Calculated properties

LAK on r2SCAN geometries run on amorphous In-Ga-O with In:Ga = 2:1, In atom (bonded to 6 O; 3.07 Å from the defect) at interstitial H (charge +1; as a hydroxyl; nearest metals In at 2.5 Å, In at 2.5 Å, In at 2.6 Å, In at 2.9 Å and Ga at 3.0 Å) (remark: such values missed their lab check, which had only other elements; a learned potential made the glass) finished: quadrupole coupling constant C_Q of ¹¹⁵In = 168 MHz
r2SCAN run on amorphous In-Zn-O with In:Zn = 2:1, In atom (bonded to 5 O; 1.95 Å from the defect) at an O vacancy (charge +2; the missing O was bonded to 3 In; nearest metals In at 1.9 Å, In at 2.2 Å, In at 2.5 Å, In at 3.0 Å and In at 3.2 Å) (remark: such values missed their lab check, which had only other elements; a learned potential made the glass) finished: quadrupole coupling constant C_Q of ¹¹⁵In = 212 MHz, EFG asymmetry parameter η = 0.20
LAK on r2SCAN geometries run on amorphous 2:1:2 indium-gallium-zinc oxide, In atom (bonded to 5 O; 4.00 Å from the defect) at an O vacancy (charge +2; the missing O was bonded to 1 In, 1 Ga and 2 Zn; nearest metals Ga at 2.1 Å, Zn at 2.4 Å, In at 2.6 Å, Zn at 2.8 Å and In at 3.1 Å) (remark: such values missed their lab check, which had only other elements; a learned potential made the glass; includes a lasting rearrangement of the glass) finished: quadrupole coupling constant C_Q of ¹¹⁵In = 183 MHz
LAK on r2SCAN geometries run on amorphous 4:1:1 indium-gallium-zinc oxide, In atom (bonded to 4 O at 2.00 to 2.10 Å), sample 7, generated by quenching, no defect introduced (remark: such values missed their lab check, which had only other elements; a learned potential made the glass) finished: quadrupole coupling constant C_Q of ¹¹⁵In = 200 MHz